Computed values

With HSE06, we obtain for the CsAuC<sub>2</sub> (110) surface (space group P4/mmm) (slab thickness = 6.7 Å) a mean distance to the nearest neighbour of 1.952 Å, a distance between the film's outermost nuclei of 3.297 Å and a shortest distance between two atoms of 1.236 Å.

Calculations on the Pd<sub>8</sub>Au<sub>2</sub>Te (110) surface (space group C2/m) (slab thickness = 3.9 Å) with r2SCAN yield a mean distance to the nearest neighbour of 2.666 Å, a distance between the film's outermost nuclei of 3.250 Å and a shortest distance between two atoms of 2.610 Å.

With r2SCAN, we obtain for the BaAg<sub>2</sub>Al<sub>2</sub> (100) surface (space group P4/nmm) (slab thickness = 4.6 Å) a mean distance to the nearest neighbour of 2.735 Å, a distance between the film's outermost nuclei of 2.917 Å and a shortest distance between two atoms of 2.570 Å.

With r2SCAN, we obtain for the ordered Cd<sub>0.8</sub>Hg<sub>0.2</sub>Se (11-20) surface (space group R3m) (slab thickness = 6.5 Å) a mean distance to the nearest neighbour of 2.610 Å, a distance between the film's outermost nuclei of 4.773 Å and a shortest distance between two atoms of 2.586 Å.